crystal & case & method & remark & nuclear quadrupole coupling constant C_Q of ¹⁷O [MHz] \\
\hline
amorphous In-Zn oxide (In:Zn = 1:2) & O atom (bonded to 1 In and 3 Zn; 2.63 Å from the defect) at an O vacancy holding one H (charge -1; as H on metal; the missing O was bonded to 1 In and 3 Zn; nearest metals Zn at 1.9 Å, Zn at 2.1 Å, In at 2.3 Å, Zn at 2.4 Å and Zn at 2.8 Å) & LAK on r2SCAN geometries & such values missed their lab check; a learned potential made the glass; it may ionize in a larger cell; metals trap two of the electrons, and in HSE06 such forms are almost never as stable as charge +1; the sign means little, as η is near 1 & -1.46 \\
amorphous Ga-Zn oxide (Ga:Zn = 1:5) & O atom (bonded to 4 Zn; 3.78 Å from the defect) at interstitial H (charge +1; as a hydroxyl; nearest metals Zn at 2.4 Å, Zn at 2.4 Å, Zn at 2.5 Å, Zn at 2.5 Å and Zn at 2.7 Å) & HSE06 on r2SCAN geometries & such values missed their lab check; a learned potential made the glass; the sign means little, as η is near 1 & 2.35 \\